HSE gives an O vacancy near the interface of amorphous Al2O3 on amorphous InGaZn4O7 (3.8 Å into the amorphous InGaZn4O7 from interface 2, at a site bonded to 1 Ga + 1 In + 1 Zn) (remark: one site in one model; the glass itself may hold the carrier; the defect moves or rebonds away from this site; a nearby site is lower; a lower state of another sort isn't counted; not converged with the cell's size; a lower structure may be missing; this method missed its lab check) a Fermi level above the amorphous InGaZn$_{4}$O$_{7}$ VBM at which charge states +2 and 0 have equal formation energy of 1.76 eV, an energy from the +2/0 transition level up to the amorphous InGaZn$_{4}$O$_{7}$ CBM of 0.71 eV, a Fermi level above the amorphous Al$_{2}$O$_{3}$ VBM at which charge states +2 and 0 have equal formation energy of 1.97 eV and an energy from the +2/0 transition level up to the amorphous Al$_{2}$O$_{3}$ CBM of 3.47 eV.
TASK predicts that O vacancy with added S near the amorphous HfO$_{2}$/amorphous InGaZn$_{4}$O$_{7}$ interface (0.2 Å into the a-HfO$_{2}$ from interface 1) (remark: one site in one model; includes a wider rearrangement of the stack; the same calculation in HSE06 missed its lab check) has a Fermi level above the amorphous InGaZn$_{4}$O$_{7}$ VBM at which charge states +4 and 0 have equal formation energy of 1.39 eV.